Relaxed structures from a DFT study of an ordered monolayer of the carboxylic acid C7HF5O2 (R-COOH → RCOO* + ½ H2, R = pentafluorophenyl) on bare Cu(100)

They can include metastable forms, forms that only their symmetry keeps from distorting, and reference structures, such as a clean host or a free molecule. Many lattices were held, and may come from another functional. Learned potentials proposed many of the starting structures, and made any amorphous part.

A slab (14 C, 32 Cu, 10 F and 4 O atoms), relaxed in rev-vdW-DF2 with the first 16 atoms held:
60
Lattice="-7.5525 5.035 0 -2.5175 -5.035 0 0 0 30" pbc="T T F"
Cu -3.776 -3.776 1
Cu -6.294 -1.259 1
Cu -3.776 -1.259 1
Cu -1.259 -1.259 1
Cu -8.811 1.259 1
Cu -6.294 1.259 1
Cu -3.776 1.259 1
Cu -6.294 3.776 1
Cu -5.035 -2.518 2.78
Cu -2.517 -2.518 2.78
Cu -7.552 0 2.78
Cu -5.035 0 2.78
Cu -2.518 0 2.78
Cu 0 0 2.78
Cu -7.552 2.518 2.78
Cu -5.035 2.518 2.78
Cu -3.758 -3.76 4.649
Cu -6.306 -1.283 4.645
Cu -3.778 -1.281 4.602
Cu -1.246 -1.254 4.642
Cu -6.314 1.236 4.602
Cu -8.819 1.288 4.641
Cu -3.765 1.279 4.625
Cu -6.292 3.782 4.596
Cu -5.023 -0.018 6.349
Cu -2.541 -5.004 6.446
Cu -7.531 -0.022 6.427
Cu -2.525 0.026 6.367
Cu -7.547 2.507 6.412
Cu -5.039 2.451 6.418
Cu -5.074 -2.524 6.527
Cu -2.508 -2.475 6.476
O -8.846 -0.164 8.145
O -6.393 2.608 8.147
O -2.62 -2.113 8.416
O -4.892 -2.118 8.481
C -6.313 3.738 8.754
C -3.74 -1.975 9.005
F -1.682 -0.29 10.151
C -6.197 3.731 10.23
C -3.684 -1.584 10.45
F -8.94 1.09 10.408
F -5.941 1.334 10.362
F -5.676 -2.804 10.977
C -2.642 -0.796 10.959
C -8.772 -0.113 10.986
C -6.051 2.534 10.964
C -4.657 -2.002 11.366
C -2.571 -0.454 12.306
C -8.697 -0.113 12.374
C -5.974 2.526 12.352
C -4.603 -1.67 12.716
F -1.564 0.329 12.758
F -5.803 1.36 13.012
F -8.782 1.049 13.055
C -6.04 3.721 13.066
C -3.553 -0.888 13.192
F -5.552 -2.115 13.567
F -5.969 3.715 14.403
F -3.491 -0.549 14.489

A slab (14 C, 32 Cu, 10 F and 4 O atoms), relaxed in rev-vdW-DF2 with the first 16 atoms held:
60
Lattice="-7.5525 5.035 0 -2.5175 -5.035 0 0 0 30" pbc="T T F"
Cu -3.776 -3.776 1
Cu -6.294 -1.259 1
Cu -3.776 -1.259 1
Cu -1.259 -1.259 1
Cu -8.811 1.259 1
Cu -6.294 1.259 1
Cu -3.776 1.259 1
Cu -6.294 3.776 1
Cu -5.035 -2.518 2.78
Cu -2.517 -2.518 2.78
Cu -7.552 0 2.78
Cu -5.035 0 2.78
Cu -2.518 0 2.78
Cu 0 0 2.78
Cu -7.552 2.518 2.78
Cu -5.035 2.518 2.78
Cu -3.767 -3.775 4.646
Cu -6.266 -1.252 4.602
Cu -3.778 1.237 4.607
Cu -8.817 1.268 4.602
Cu -6.298 1.25 4.628
Cu -6.331 3.758 4.609
Cu -3.753 -1.246 4.656
Cu -1.264 -1.23 4.655
Cu -7.542 -0.061 6.334
Cu -5.054 -2.482 6.377
Cu -2.547 -2.486 6.449
Cu -5.039 2.526 6.354
Cu -5.082 0.01 6.529
Cu -2.52 0.046 6.476
Cu -7.537 2.451 6.468
Cu -7.523 5.004 6.452
O -1.396 -2.682 8.143
O -9.564 0.181 8.359
O -2.64 0.525 8.389
O -4.908 0.438 8.477
C -9.127 1.271 8.832
C -3.758 0.625 8.992
F -4.229 -2.706 10.133
C -8.816 1.314 10.287
F -1.496 -1.332 10.419
C -3.697 1.013 10.437
F -5.999 3.964 10.425
C -5.172 -3.233 10.946
C -1.258 -2.516 11.013
F -5.678 -0.222 10.974
C -8.598 0.135 11.025
C -4.657 0.577 11.36
C -5.082 -2.914 12.297
C -8.405 0.152 12.402
C -8.621 2.548 12.392
F -4.071 -2.137 12.749
C -4.584 0.888 12.714
F -1.116 -1.31 13.054
F -8.177 -1 13.068
C -8.42 1.362 13.094
C -3.533 1.667 13.189
F -5.515 0.421 13.573
F -8.243 1.385 14.422
F -3.459 1.986 14.49

A slab (14 C, 32 Cu, 10 F and 4 O atoms), relaxed in rev-vdW-DF2 with the first 16 atoms held:
60
Lattice="5.035 0 0 0 10.07 0 0 0 30" pbc="T T F"
Cu 1.259 1.259 1
Cu 3.776 1.259 1
Cu 1.259 3.776 1
Cu 3.776 3.776 1
Cu 1.259 6.294 1
Cu 3.776 6.294 1
Cu 1.259 8.811 1
Cu 3.776 8.811 1
Cu 0 0 2.78
Cu 2.518 0 2.78
Cu 0 2.518 2.78
Cu 2.518 2.518 2.78
Cu 0 5.035 2.78
Cu 2.518 5.035 2.78
Cu 0 7.553 2.78
Cu 2.518 7.553 2.78
Cu 1.238 1.259 4.63
Cu 3.751 1.254 4.634
Cu 1.249 3.789 4.621
Cu 3.772 3.782 4.604
Cu 1.277 6.275 4.644
Cu 1.277 8.817 4.615
Cu 3.798 6.302 4.656
Cu 3.776 8.803 4.651
Cu 2.477 2.502 6.342
Cu 5.011 0.024 6.364
Cu 0.011 5.057 6.428
Cu 2.582 7.54 6.427
Cu 2.517 0.033 6.532
Cu 5.001 2.498 6.468
Cu 2.523 5.024 6.454
Cu 0.038 7.583 6.454
O 4.884 3.918 8.136
O 1.478 7.633 8.147
O 2.746 4.625 8.385
O 2.17 9.769 8.496
C 3.806 4.094 8.828
C 1.714 8.659 8.896
F 0.582 2.081 9.912
F 4.613 7.028 9.986
C 3.814 3.639 10.246
C 1.454 8.479 10.353
C 4.731 2.688 10.728
F 1.987 5.09 10.838
C 0.439 7.637 10.833
F 3.288 9.905 10.943
C 2.897 4.154 11.181
C 2.266 9.099 11.313
C 4.745 2.293 12.062
C 0.25 7.419 12.193
F 0.606 1.375 12.49
C 2.897 3.761 12.515
F 4.293 6.605 12.625
C 2.097 8.885 12.677
C 3.826 2.825 12.963
C 1.08 8.044 13.123
F 2.005 4.293 13.379
F 2.914 9.489 13.564
F 3.837 2.439 14.247
F 0.895 7.843 14.435

A slab (14 C, 40 Cu, 10 F and 4 O atoms), relaxed in rev-vdW-DF2 with the first 20 atoms held:
68
Lattice="-10.07 5.035 0 -2.5175 -5.035 0 0 0 30" pbc="T T F"
Cu -3.776 -3.776 1
Cu -8.811 -1.259 1
Cu -6.294 -1.259 1
Cu -3.776 -1.259 1
Cu -1.259 -1.259 1
Cu -11.329 1.259 1
Cu -8.811 1.259 1
Cu -6.294 1.259 1
Cu -3.776 1.259 1
Cu -8.811 3.776 1
Cu -5.035 -2.518 2.78
Cu -2.518 -2.518 2.78
Cu -10.07 0 2.78
Cu -7.553 0 2.78
Cu -5.035 0 2.78
Cu -2.518 0 2.78
Cu 0 0 2.78
Cu -10.07 2.518 2.78
Cu -7.552 2.518 2.78
Cu -5.035 2.518 2.78
Cu -3.782 -3.776 4.626
Cu -8.816 -1.257 4.624
Cu -6.299 -1.281 4.615
Cu -3.8 -1.254 4.591
Cu -1.217 -1.259 4.625
Cu -11.334 1.24 4.617
Cu -8.836 1.265 4.59
Cu -6.253 1.257 4.622
Cu -3.782 1.272 4.652
Cu -8.817 3.794 4.651
Cu -2.517 -2.486 6.313
Cu -7.552 0.03 6.31
Cu -5.022 0.003 6.441
Cu -2.523 -0.025 6.361
Cu -10.054 2.53 6.438
Cu -7.557 2.495 6.356
Cu -5.015 -2.582 6.465
Cu -10.049 -0.06 6.464
Cu -0.042 -0.003 6.526
Cu -5.081 2.505 6.519
O -5.181 -1.343 8.093
O -10.189 1.175 8.093
O -2.253 -4.504 8.465
O -7.304 -2.026 8.46
C -6.295 -1.319 8.758
C -11.303 1.223 8.757
F -9.046 2.811 9.731
F -4.067 0.29 9.756
C -6.391 -0.351 9.883
C -11.38 2.206 9.873
F -3.66 -3.231 10.248
F -8.738 -0.788 10.242
C -5.291 0.424 10.306
C -10.267 2.968 10.284
C -2.521 -2.575 10.552
C -7.609 -0.121 10.559
C -5.395 1.362 11.327
C -10.352 3.917 11.296
C -2.615 -1.632 11.569
C -7.721 0.811 11.584
F -4.316 2.083 11.697
F -9.26 4.623 11.656
C -1.495 -0.89 11.938
C -6.614 1.564 11.967
F -3.795 -1.415 12.189
F -8.908 1.007 12.197
F -1.586 0.042 12.9
F -6.724 2.485 12.938

A slab (14 C, 40 Cu, 10 F and 4 O atoms), relaxed in rev-vdW-DF2 with the first 20 atoms held:
68
Lattice="-10.07 5.035 0 -2.5175 -5.035 0 0 0 30" pbc="T T F"
Cu -3.776 -3.776 1
Cu -8.811 -1.259 1
Cu -6.294 -1.259 1
Cu -3.776 -1.259 1
Cu -1.259 -1.259 1
Cu -11.329 1.259 1
Cu -8.811 1.259 1
Cu -6.294 1.259 1
Cu -3.776 1.259 1
Cu -8.811 3.776 1
Cu -5.035 -2.518 2.78
Cu -2.518 -2.518 2.78
Cu -10.07 0 2.78
Cu -7.553 0 2.78
Cu -5.035 0 2.78
Cu -2.518 0 2.78
Cu 0 0 2.78
Cu -10.07 2.518 2.78
Cu -7.552 2.518 2.78
Cu -5.035 2.518 2.78
Cu -3.757 -3.781 4.618
Cu -8.792 -1.264 4.616
Cu -3.782 -1.284 4.592
Cu -1.261 -1.264 4.625
Cu -8.817 1.234 4.59
Cu -6.295 1.253 4.624
Cu -3.775 1.3 4.625
Cu -8.81 3.818 4.624
Cu -6.308 -1.266 4.65
Cu -11.346 1.253 4.652
Cu -2.55 0 6.312
Cu -7.588 2.517 6.311
Cu -5.046 -2.506 6.443
Cu -10.078 0.015 6.439
Cu -5.012 -0.006 6.359
Cu -10.049 2.513 6.354
Cu -2.458 -2.495 6.467
Cu -7.49 0.019 6.458
Cu -5.032 2.473 6.519
Cu -10.066 4.993 6.525
O -3.687 -2.648 8.1
O -8.711 -0.133 8.089
O -3.01 -4.772 8.473
O -5.548 2.768 8.461
C -3.719 -3.763 8.764
C -8.758 -1.246 8.754
F -10.337 1.012 9.732
F -5.333 -1.533 9.753
C -4.701 -3.86 9.879
C -9.737 -1.324 9.872
F -1.757 -1.173 10.239
F -6.823 1.361 10.245
C -5.477 -2.759 10.298
C -10.494 -0.208 10.287
C -2.423 -0.043 10.551
C -7.474 2.501 10.552
C -6.425 -2.861 11.308
C -11.439 -0.29 11.302
C -3.365 -0.154 11.568
C -8.414 2.411 11.573
F -7.144 -1.78 11.676
F -12.142 0.803 11.665
C -4.121 0.954 11.943
C -9.149 3.533 11.946
F -3.566 -1.34 12.181
F -8.633 1.232 12.192
F -5.051 0.845 12.905
F -10.076 3.445 12.913

A slab (14 C, 40 Cu, 10 F and 4 O atoms), relaxed in rev-vdW-DF2 with the first 20 atoms held:
68
Lattice="5.035 0 0 0 12.5875 0 0 0 30" pbc="T T F"
Cu 1.259 1.259 1
Cu 3.776 1.259 1
Cu 1.259 3.776 1
Cu 3.776 3.776 1
Cu 1.259 6.294 1
Cu 3.776 6.294 1
Cu 1.259 8.811 1
Cu 3.776 8.811 1
Cu 1.259 11.329 1
Cu 3.776 11.329 1
Cu 0 0 2.78
Cu 2.518 0 2.78
Cu 0 2.518 2.78
Cu 2.518 2.518 2.78
Cu 0 5.035 2.78
Cu 2.518 5.035 2.78
Cu 0 7.553 2.78
Cu 2.518 7.553 2.78
Cu 0 10.07 2.78
Cu 2.518 10.07 2.78
Cu 1.28 1.251 4.634
Cu 1.261 3.79 4.621
Cu 3.779 3.785 4.61
Cu 1.253 6.27 4.641
Cu 3.777 6.281 4.628
Cu 1.263 8.818 4.606
Cu 3.76 8.814 4.606
Cu 1.255 11.337 4.616
Cu 3.771 11.34 4.623
Cu 3.775 1.241 4.654
Cu 0.028 2.508 6.337
Cu 5.008 10.037 6.339
Cu 2.533 2.501 6.45
Cu 2.504 5.082 6.445
Cu 0.004 7.582 6.402
Cu 2.516 7.559 6.395
Cu 2.523 0.021 6.454
Cu 5.032 0.033 6.488
Cu 5.027 5.084 6.494
Cu 2.504 10.025 6.452
O 2.644 3.88 8.104
O 2.367 11.411 8.118
O 4.796 4.519 8.399
O 0.213 12.049 8.395
C 3.734 3.955 8.797
C 1.255 11.437 8.775
F 3.007 9.198 9.431
F 1.897 1.845 9.61
C 1.184 10.65 10.04
C 3.735 3.31 10.139
C 2.039 9.564 10.302
C 2.82 2.299 10.486
F 0.551 4.639 10.91
F 4.388 11.955 10.884
C 0.209 10.921 11.017
C 4.676 3.668 11.125
C 1.919 8.783 11.449
C 2.834 1.686 11.734
F 2.753 7.743 11.652
F 1.942 0.713 12.025
C 0.086 10.163 12.176
C 4.703 3.057 12.375
C 0.94 9.082 12.393
C 3.78 2.059 12.684
F 4.177 10.468 13.091
F 0.587 3.424 13.292
F 0.822 8.342 13.505
F 3.808 1.46 13.884

A slab (40 Cu atoms), relaxed in rev-vdW-DF2 with the first 20 atoms held:
40
Lattice="5.035 0 0 0 12.5875 0 0 0 30" pbc="T T F"
Cu 1.259 1.259 1
Cu 3.776 1.259 1
Cu 1.259 3.776 1
Cu 3.776 3.776 1
Cu 1.259 6.294 1
Cu 3.776 6.294 1
Cu 1.259 8.811 1
Cu 3.776 8.811 1
Cu 1.259 11.329 1
Cu 3.776 11.329 1
Cu 0 0 2.78
Cu 2.518 0 2.78
Cu 0 2.518 2.78
Cu 2.518 2.518 2.78
Cu 0 5.035 2.78
Cu 2.518 5.035 2.78
Cu 0 7.553 2.78
Cu 2.518 7.553 2.78
Cu 0 10.07 2.78
Cu 2.518 10.07 2.78
Cu 1.258 1.259 4.626
Cu 3.776 1.26 4.625
Cu 1.261 3.777 4.626
Cu 3.779 3.777 4.624
Cu 1.258 6.296 4.626
Cu 3.776 6.295 4.625
Cu 1.258 8.813 4.625
Cu 3.775 8.812 4.625
Cu 1.259 11.328 4.626
Cu 3.777 11.33 4.625
Cu 2.514 0 6.421
Cu 5.032 0.002 6.422
Cu 0.004 2.516 6.421
Cu 2.521 2.519 6.421
Cu 2.51 5.035 6.421
Cu 5.028 5.033 6.42
Cu 0.003 7.551 6.421
Cu 2.519 7.552 6.419
Cu 0 10.071 6.42
Cu 2.517 10.071 6.421

A slab (40 Cu atoms), relaxed in rev-vdW-DF2 with the first 20 atoms held:
40
Lattice="-10.07 5.035 0 -2.5175 -5.035 0 0 0 30" pbc="T T F"
Cu -3.776 -3.776 1
Cu -8.811 -1.259 1
Cu -6.294 -1.259 1
Cu -3.776 -1.259 1
Cu -1.259 -1.259 1
Cu -11.329 1.259 1
Cu -8.811 1.259 1
Cu -6.294 1.259 1
Cu -3.776 1.259 1
Cu -8.811 3.776 1
Cu -5.035 -2.518 2.78
Cu -2.518 -2.518 2.78
Cu -10.07 0 2.78
Cu -7.553 0 2.78
Cu -5.035 0 2.78
Cu -2.518 0 2.78
Cu 0 0 2.78
Cu -10.07 2.518 2.78
Cu -7.552 2.518 2.78
Cu -5.035 2.518 2.78
Cu -3.777 -3.775 4.617
Cu -8.812 -1.258 4.617
Cu -6.293 -1.258 4.617
Cu -3.776 -1.259 4.618
Cu -1.26 -1.259 4.617
Cu -11.328 1.259 4.617
Cu -8.811 1.259 4.618
Cu -6.295 1.258 4.617
Cu -3.776 1.258 4.617
Cu -8.811 3.776 4.617
Cu -5.036 -2.518 6.408
Cu -2.518 -2.518 6.407
Cu -10.071 0 6.408
Cu -7.553 -0.001 6.408
Cu -5.036 0.001 6.407
Cu -2.517 0 6.408
Cu 0 0.001 6.407
Cu -10.071 2.519 6.407
Cu -7.552 2.518 6.408
Cu -5.035 2.517 6.407

A slab (7 C, 24 Cu, 5 F and 2 O atoms), relaxed in rev-vdW-DF2 with the first 12 atoms held:
38
Lattice="-5.035 5.035 0 -2.5175 -5.035 0 0 0 30" pbc="T T F"
Cu -3.776 -1.259 1
Cu -1.259 -1.259 1
Cu -6.294 1.259 1
Cu -3.776 1.259 1
Cu -1.259 1.259 1
Cu -3.776 3.776 1
Cu -2.518 -2.517 2.78
Cu -5.035 0 2.78
Cu -2.518 0 2.78
Cu 0 0 2.78
Cu -5.035 2.518 2.78
Cu -2.518 2.518 2.78
Cu -3.741 -1.268 4.634
Cu -3.758 1.237 4.608
Cu -1.256 1.241 4.643
Cu -6.309 1.268 4.62
Cu -3.804 3.802 4.606
Cu -1.269 -1.246 4.668
Cu -5.069 -2.466 6.335
Cu -5.032 -0.003 6.371
Cu -5.012 2.486 6.379
Cu -2.505 -2.513 6.468
Cu -2.558 -0.005 6.526
Cu -4.996 4.965 6.504
O -2.682 -3.827 8.121
O -2.251 0.425 8.494
C -1.305 1.231 8.741
F -3.914 2.269 9.41
C -4.043 -2.691 9.708
C -5.336 -2.183 9.945
F -1.704 -2.425 10.169
C -2.974 -2.008 10.318
C -5.552 -1.034 10.701
F -6.799 -0.559 10.883
C -3.179 -0.874 11.095
C -4.467 -0.376 11.277
F -2.134 -0.231 11.655
F -4.661 0.736 12.006

A slab (7 C, 24 Cu, 5 F and 2 O atoms), relaxed in rev-vdW-DF2 with the first 12 atoms held:
38
Lattice="-5.035 5.035 0 -2.5175 -5.035 0 0 0 30" pbc="T T F"
Cu -3.776 -1.259 1
Cu -1.259 -1.259 1
Cu -6.294 1.259 1
Cu -3.776 1.259 1
Cu -1.259 1.259 1
Cu -3.776 3.776 1
Cu -2.518 -2.517 2.78
Cu -5.035 0 2.78
Cu -2.518 0 2.78
Cu 0 0 2.78
Cu -5.035 2.518 2.78
Cu -2.518 2.518 2.78
Cu -3.74 -1.266 4.633
Cu -3.758 1.236 4.607
Cu -1.255 1.24 4.642
Cu -6.309 1.268 4.618
Cu -3.803 3.802 4.604
Cu -1.268 -1.246 4.667
Cu -5.063 -2.467 6.334
Cu -5.038 -0.005 6.37
Cu -5.006 2.484 6.376
Cu -2.497 -2.511 6.459
Cu -2.566 -0.003 6.53
Cu -5.004 4.962 6.502
O -2.682 -3.82 8.107
O -2.262 0.466 8.489
C -1.303 1.258 8.73
F -3.891 2.355 9.395
C -4.019 -2.658 9.693
C -5.301 -2.119 9.929
F -1.674 -2.433 10.147
C -2.936 -1.994 10.3
C -5.492 -0.964 10.681
F -6.728 -0.461 10.859
C -3.117 -0.854 11.075
C -4.393 -0.328 11.255
F -2.057 -0.231 11.628
F -4.562 0.791 11.979

A slab (7 C, 24 Cu, 5 F and 2 O atoms), relaxed in rev-vdW-DF2 with the first 12 atoms held:
38
Lattice="5.035 0 0 0 7.5525 0 0 0 30" pbc="T T F"
Cu 1.259 1.259 1
Cu 3.776 1.259 1
Cu 1.259 3.776 1
Cu 3.776 3.776 1
Cu 1.259 6.294 1
Cu 3.776 6.294 1
Cu 0 0 2.78
Cu 2.518 0 2.78
Cu 0 2.518 2.78
Cu 2.518 2.518 2.78
Cu 0 5.035 2.78
Cu 2.518 5.035 2.78
Cu 1.254 1.241 4.637
Cu 3.778 1.245 4.63
Cu 1.242 3.772 4.606
Cu 3.782 3.77 4.613
Cu 3.785 6.315 4.639
Cu 1.266 6.324 4.658
Cu 2.49 2.542 6.334
Cu 5.023 2.573 6.448
Cu 2.523 4.996 6.406
Cu 0.004 5.053 6.397
Cu 0.024 7.53 6.508
Cu 2.533 7.483 6.511
O 4.857 1.279 8.145
O 2.765 0.469 8.426
C 3.715 1.242 8.751
F 0.152 3.741 9.102
C 3.453 2.236 9.837
C 4.133 3.466 9.909
F 1.701 0.909 10.81
C 2.4 2.056 10.757
C 3.759 4.483 10.782
F 4.425 5.655 10.784
C 2.037 3.05 11.663
C 2.704 4.274 11.668
F 1.025 2.841 12.531
F 2.342 5.236 12.53
